Calculated properties

[transition-state theory with Eckart tunneling on ωB97M-V//ωB97X-D3(BJ)] Ta(CH3O)4(NH2) + NH3 → Ta(CH3O)3(NH2)2 + CH3OH (gas-phase protonolysis) (remark: this method missed its lab check on rates): log10 P_rxn (per collision, T = 100 °C, high-pressure limit) = -8.2, log10 P_rxn (per collision, T = 200 °C, high-pressure limit) = -7.5, log10 P_rxn (per collision, T = 300 °C, high-pressure limit) = -7.1, log10 P_rxn (per collision, T = 400 °C, high-pressure limit) = -6.8
[transition-state theory with Eckart tunneling on ωB97M-V//ωB97X-D3(BJ)] bimolecular gas-phase exchange Al(CH3)2Cl + SnCl4 → Al(CH3)Cl2 + Sn(CH3)Cl3 (remark: not checked against measurements; overstated, as the saddle lies below the reactants): log10 P_rxn (per collision, T = 100 °C, high-pressure limit) = -6.0, log10 P_rxn (per collision, T = 200 °C, high-pressure limit) = -6.0, log10 P_rxn (per collision, T = 300 °C, high-pressure limit) = -5.9, log10 P_rxn (per collision, T = 400 °C, high-pressure limit) = -5.9
[transition-state theory with Eckart tunneling on ωB97M-V//ωB97X-D3(BJ)] gas-phase reaction Ru(cyclo[CHCHCHCHN])(EtCp) + Si(NH2)4 → Ru(cyclo[CHCHCHCHN])(NHSi(NH2)3) + EtCpH, second reactant: a molecular model of an amino group; surface modeled: silicon nitride; EtCpH: 1-ethylcyclopentadiene (remark: not checked against measurements; another of the model's groups binds in the highest saddle, which may lie too low): log10 P_rxn (per collision, T = 100 °C, high-pressure limit) = -33.6, log10 P_rxn (per collision, T = 200 °C, high-pressure limit) = -27.9, log10 P_rxn (per collision, T = 300 °C, high-pressure limit) = -24.2, log10 P_rxn (per collision, T = 400 °C, high-pressure limit) = -21.6
[transition-state theory with Eckart tunneling on ωB97M-V//ωB97X-D3(BJ)] gas-phase protolysis SiH(N(CH3)2)3 + HBr → SiHBr(N(CH3)2)2 + HN(CH3)2 (remark: this method missed its lab check on rates; overstated, as the saddle lies below the reactants): log10 P_rxn (per collision, T = 100 °C, high-pressure limit) = -2.4, log10 P_rxn (per collision, T = 200 °C, high-pressure limit) = -2.9, log10 P_rxn (per collision, T = 300 °C, high-pressure limit) = -3.2, log10 P_rxn (per collision, T = 400 °C, high-pressure limit) = -3.4